Compound, Symmetry, Case, Theory, Directionally averaged tensile surface stress [N/m]
TbZn, Pm-3m, "(110) surface, ending in TbZn over TbZn", r2SCAN, 1.1
orthorhombic Ag₃Sb, Pmmn, "(100) surface plane, Ag₃Sb-terminated, with Ag₃Sb beneath", r2SCAN, 1.9
monoclinic WTi₃, P2₁/m, "(20-3) surface plane, terminated by Ti (out of WTi3), with Ti2W (out of WTi3) and WTi3 beneath", r2SCAN, 1.1
orthorhombic SrSi₆, Cmcm, "(110) surface plane, terminated by 2 Si, with 2 Si and Sr beneath", r2SCAN, -0.3
rhombohedral V₃C₂, R-3c, "(0001) surface plane, C-terminated, with 3 V beneath", r2SCAN, -0.6
monoclinic V₃AgO₈, P2₁/m, "(100) surface plane, O-terminated, with V beneath", r2SCAN, 2.7
Bi10Se3, R-3m, "(0001) surface, ending in Bi over Bi, Bi, Bi and Se", r²SCAN+rVV10, 0.9
Y2FeC4, Ibam, "(010) surface, ending in Y over C", r2SCAN, 2.1
orthorhombic divanadium phosphide, Pnma, "(100) surface plane, terminated by half a layer of P, with V beneath", r2SCAN, 3.5
AgMo6S8, R-3, "(10-11) surface, ending in half a plane of Ag over S", r2SCAN, -0.8
Sc6InS4, Cmcm, "(100) surface, ending in Sc6InS4 over Sc6InS4", r2SCAN, 0.7
trigonal Al₂YbGe₂, P-3m1, "(10-12) surface plane, Ge-terminated, with Al beneath", r2SCAN, 1.8